First-principles data

At the r²SCAN level, a neutral N vacancy (site 1 of 2) in Sc5N4 (R-3m) (36-atom cell) shows an average outward displacement of the defect's nearest neighbors of 0.066 Å and a maximum host-atom displacement of 0.084 Å.
At the r²SCAN level, the Vac_P^{0} defect (site 2 of 2) in zirconium monophosphide (R3m) (28-atom cell) shows an average outward displacement of the defect's nearest neighbors of 0.007 Å and a maximum host-atom displacement of 0.060 Å.
According to r²SCAN, a neutral N vacancy (site 2 of 4) in Ti3V2CN4 (I4mm) (50-atom cell) has an average outward displacement of the defect's nearest neighbors of 0.064 Å and a maximum host-atom displacement of 0.208 Å.
According to r²SCAN, the Vac_Sr^{0} defect in Sr2Pt3InGe4 (P-4m2) (30-atom cell) has an average outward displacement of the defect's nearest neighbors of -0.026 Å and a maximum host-atom displacement of 0.163 Å.
According to r²SCAN, the Vac_Pd^{0} defect (site 2 of 3) in Pd5AuIn6 (P2/m) (24-atom cell) has an average outward displacement of the defect's nearest neighbors of -0.036 Å and a maximum host-atom displacement of 0.115 Å.
According to r²SCAN, the Vac_Pt^{0} defect (next to 2 Pt and 8 Ti) in Ti3Pt5 (P4/mmm) (32-atom cell) has an average outward displacement of the defect's nearest neighbors of -0.047 Å and a maximum host-atom displacement of 0.060 Å.
At the r²SCAN level, the Vac_Fe^{0} defect (next to 4 Fe, 7 Ni and 1 Pt) in Fe6PtNi5 (Cmmm) (36-atom cell) shows an average outward displacement of the defect's nearest neighbors of -0.043 Å and a maximum host-atom displacement of 0.137 Å.
At the r²SCAN+rVV10 level, the Vac_Se^{0} defect (site 2 of 7) in TaW3SSe7 (Pm) (24-atom cell) shows an average outward displacement of the defect's nearest neighbors of -0.178 Å and a maximum host-atom displacement of 0.215 Å.
At the r²SCAN level, the Vac_O^{0} defect (next to 1 Al, 1 Ga and 2 Mg) in MgGaAlO4 (C2/m) (42-atom cell) shows an average outward displacement of the defect's nearest neighbors of -0.061 Å and a maximum host-atom displacement of 0.507 Å.
According to HSE, the S_P^{0} defect in KNa2PO3S (Cm) (32-atom cell) has an average outward displacement of the defect's nearest neighbors of 0.003 Å and a maximum host-atom displacement of 0.333 Å.
At the r²SCAN level, the Vac_O^{0} defect (next to 1 Mg, 2 Sn and 1 Zn) in MgZnSnO4 (Imma) (28-atom cell) shows an average outward displacement of the defect's nearest neighbors of 0.011 Å and a maximum host-atom displacement of 0.155 Å.
According to r²SCAN, a neutral La vacancy (next to 3 N and 3 O) in La6CN2O3 (C2/m) (36-atom cell) has an average outward displacement of the defect's nearest neighbors of 0.300 Å and a maximum host-atom displacement of 0.346 Å.
At the r²SCAN level, the Vac_Si^{0} defect (site 1 of 2) in NbWSi2C4 (P3m1) (32-atom cell) shows an average outward displacement of the defect's nearest neighbors of 0.208 Å and a maximum host-atom displacement of 0.238 Å.
According to r²SCAN, a neutral Zr-on-Ga antisite in ZrRuCoGa (F-43m) (32-atom cell) has an average outward displacement of the defect's nearest neighbors of -0.003 Å and a maximum host-atom displacement of 0.069 Å.
According to HSE, a neutral Al-on-V antisite in AlVO4 (Pnc2) (24-atom cell) has an average outward displacement of the defect's nearest neighbors of 0.081 Å and a maximum host-atom displacement of 0.143 Å.
At the HSE level, the Vac_N^{0} defect (next to 3 Sc and 1 Sn) in MgSc6SnN8 (P-42m) (32-atom cell) shows an average outward displacement of the defect's nearest neighbors of 0.002 Å and a maximum host-atom displacement of 0.118 Å.
At the GGA-PBEsol level, the Vac_Ni^{0} defect in CoNiCu2 (R3m) (36-atom cell) shows an average outward displacement of the defect's nearest neighbors of -0.027 Å and a maximum host-atom displacement of 0.047 Å.
At the r²SCAN level, the Vac_W^{0} defect in TaWMo2 (P4/mmm) (32-atom cell) shows an average outward displacement of the defect's nearest neighbors of -0.030 Å and a maximum host-atom displacement of 0.031 Å.
At the r²SCAN level, the Si_Ni^{0} defect in MnP-type nickel monosilicide (32-atom cell) shows an average outward displacement of the defect's nearest neighbors of 0.047 Å and a maximum host-atom displacement of 0.147 Å.
According to GGA-PBEsol, the Fe_Au^{0} defect in FeRh4AuGa2 (P4/mmm) (32-atom cell) has an average outward displacement of the defect's nearest neighbors of -0.050 Å and a maximum host-atom displacement of 0.082 Å.
At the r²SCAN level, the C_Si^{0} defect in CeCr2CSi2 (P4/mmm) (24-atom cell) shows an average outward displacement of the defect's nearest neighbors of -0.050 Å and a maximum host-atom displacement of 0.111 Å.
At the r²SCAN level, the Vac_Cu^{0} defect (site 4 of 4) in Au5Cu7 (C2/m) (36-atom cell) shows an average outward displacement of the defect's nearest neighbors of -0.021 Å and a maximum host-atom displacement of 0.144 Å.
At the r²SCAN level, the Vac_Sb^{0} defect (site 2 of 3) in Cu11Sb3 (Pm) (28-atom cell) shows an average outward displacement of the defect's nearest neighbors of -0.090 Å and a maximum host-atom displacement of 0.286 Å.
At the r²SCAN level, the Vac_Hf^{0} defect in HfIrRhSn (I-4m2) (32-atom cell) shows an average outward displacement of the defect's nearest neighbors of -0.020 Å and a maximum host-atom displacement of 0.223 Å.
According to r²SCAN, the Vac_O^{0} defect in YRuPO (P4/nmm) (32-atom cell) has an average outward displacement of the defect's nearest neighbors of 0.219 Å and a maximum host-atom displacement of 0.225 Å.
According to r²SCAN, the Vac_Ir^{0} defect in LaIr2GeSi (I4mm) (25-atom cell) has an average outward displacement of the defect's nearest neighbors of -0.205 Å and a maximum host-atom displacement of 0.260 Å.
According to r²SCAN, the Vac_Pt^{0} defect (site 2 of 5) in Y3TaPt12 (P4/mmm) (32-atom cell) has an average outward displacement of the defect's nearest neighbors of -0.060 Å and a maximum host-atom displacement of 0.093 Å.
According to r²SCAN, the Vac_Zr^{0} defect in ScZrCoSi2 (C2/m) (30-atom cell) has an average outward displacement of the defect's nearest neighbors of -0.005 Å and a maximum host-atom displacement of 0.169 Å.
According to r²SCAN+D3(BJ), the Vac_Sn^{0} defect (site 2 of 6) in ordered Cd0.5Zn0.5Sn3O4 (Pm) (32-atom cell) has an average outward displacement of the defect's nearest neighbors of 0.135 Å and a maximum host-atom displacement of 0.617 Å.
According to r²SCAN, the Vac_Zn^{0} defect (next to 4 Se) in ordered Cd0.6Zn0.4Se0.8Te0.2 (R3m) (40-atom cell) has an average outward displacement of the defect's nearest neighbors of 0.022 Å and a maximum host-atom displacement of 0.146 Å.
At the r²SCAN level, the Ta_Nb^{0} defect (site 4 of 5) in TaNb5As2P4 (Cm) (36-atom cell) shows an average outward displacement of the defect's nearest neighbors of -0.004 Å and a maximum host-atom displacement of 0.006 Å.
At the r²SCAN level, the Va_F^{0} defect in K2VFCl4 (P4/mmm) (32-atom cell) shows an average outward displacement of the defect's nearest neighbors of 0.170 Å and a maximum host-atom displacement of 0.170 Å.